[r2SCAN+rVV10] tetragonal GdScSb (space group P4/nmm, tetragonal): stiffness coefficient c11 = 115 GPa, stiffness coefficient c12 = 57.5 GPa, stiffness coefficient c13 = 42.1 GPa, stiffness coefficient c33 = 142 GPa, stiffness coefficient c44 = 31.4 GPa, stiffness coefficient c66 = 61.5 GPa
[r2SCAN meta-GGA] rhombohedral YRh4Sn3 (space group R-3m, rhombohedral): stiffness coefficient c11 = 238 GPa, stiffness coefficient c12 = 138 GPa, stiffness coefficient c13 = 106 GPa, stiffness coefficient c33 = 110 GPa, stiffness coefficient c44 = 40.3 GPa, stiffness coefficient c14 = 2.3 GPa
[r2SCAN meta-GGA] triclinic Ca2WN3 (space group P-1, triclinic): stiffness coefficient c45 = -1.4 GPa, stiffness coefficient c46 = -5.8 GPa, stiffness coefficient c56 = -3.8 GPa
[r2SCAN meta-GGA] SrCa3Rh (space group P-1): stiffness coefficient c45 = 0.2 GPa, stiffness coefficient c46 = -1.2 GPa, stiffness coefficient c56 = 1.9 GPa
[r2SCAN meta-GGA] tetragonal La4In3Sn (space group I4/mmm, tetragonal) (remark: elastically unstable): stiffness coefficient c11 = 76.9 GPa, stiffness coefficient c12 = 30.6 GPa, stiffness coefficient c13 = 47.9 GPa, stiffness coefficient c33 = 56.1 GPa, stiffness coefficient c44 = 31.3 GPa, stiffness coefficient c66 = -7.9 GPa
[r2SCAN+rVV10] monoclinic C14H9CuNO5 (space group P2_1, monoclinic): stiffness coefficient c11 = 26.9 GPa, stiffness coefficient c12 = 17.9 GPa, stiffness coefficient c13 = 19.6 GPa, stiffness coefficient c22 = 18.4 GPa, stiffness coefficient c23 = 18.3 GPa, stiffness coefficient c33 = 53.6 GPa
[r2SCAN meta-GGA] scheelite-type RbReO4: stiffness coefficient c11 = 34.0 GPa, stiffness coefficient c12 = 18.9 GPa, stiffness coefficient c13 = 15.9 GPa, stiffness coefficient c33 = 32.9 GPa, stiffness coefficient c44 = 12.5 GPa, stiffness coefficient c66 = 14.4 GPa
[r2SCAN+U] triclinic V4O5(PO4)2 (space group P1, triclinic): stiffness coefficient c11 = 169 GPa, stiffness coefficient c12 = 75.9 GPa, stiffness coefficient c13 = 64.4 GPa, stiffness coefficient c22 = 225 GPa, stiffness coefficient c23 = 69.7 GPa, stiffness coefficient c33 = 267 GPa
[r2SCAN meta-GGA] orthorhombic Mg3Zn9Ga2 (space group Immm, orthorhombic): stiffness coefficient c11 = 125 GPa, stiffness coefficient c12 = 50.0 GPa, stiffness coefficient c13 = 43.9 GPa, stiffness coefficient c22 = 109 GPa, stiffness coefficient c23 = 57.4 GPa, stiffness coefficient c33 = 98.7 GPa
[r2SCAN+rVV10] monoclinic Ba8AsN4 (space group C2/m, monoclinic): stiffness coefficient c44 = 3.7 GPa, stiffness coefficient c55 = 8.2 GPa, stiffness coefficient c66 = 8.2 GPa, stiffness coefficient c15 = -1.0 GPa, stiffness coefficient c25 = 1.1 GPa, stiffness coefficient c35 = 2.6 GPa
[r2SCAN+U+rVV10] CoAuF6 (space group P-1): stiffness coefficient c11 = 76.1 GPa, stiffness coefficient c12 = 17.4 GPa, stiffness coefficient c13 = 35.6 GPa, stiffness coefficient c22 = 39.9 GPa, stiffness coefficient c23 = 23.8 GPa, stiffness coefficient c33 = 66.9 GPa
[r2SCAN meta-GGA] ZrNi3Zn9 (space group C2/m): stiffness coefficient c46 = -1.1 GPa
[r2SCAN+rVV10] monoclinic NH4Sn(SO4)F (space group P2_1/c, monoclinic): stiffness coefficient c44 = 8.1 GPa, stiffness coefficient c55 = 14.9 GPa, stiffness coefficient c66 = 18.0 GPa, stiffness coefficient c15 = -3.0 GPa, stiffness coefficient c25 = -5.6 GPa, stiffness coefficient c35 = -4.6 GPa
[r2SCAN meta-GGA] tetragonal LaNiAgGa2 (space group P4/nmm, tetragonal): stiffness coefficient c11 = 136 GPa, stiffness coefficient c12 = 61.0 GPa, stiffness coefficient c13 = 81.0 GPa, stiffness coefficient c33 = 125 GPa, stiffness coefficient c44 = 45.0 GPa, stiffness coefficient c66 = 16.6 GPa
[r2SCAN+rVV10] monoclinic BaAgBiSe3 (space group P2_1/m, monoclinic): stiffness coefficient c44 = 20.5 GPa, stiffness coefficient c55 = 16.4 GPa, stiffness coefficient c66 = 38.9 GPa, stiffness coefficient c15 = -6.5 GPa, stiffness coefficient c25 = -1.0 GPa, stiffness coefficient c35 = -0.7 GPa
[r2SCAN meta-GGA] LaYRhAg (space group F-43m): stiffness coefficient c11 = 121 GPa, stiffness coefficient c12 = 62.0 GPa, stiffness coefficient c44 = 10.8 GPa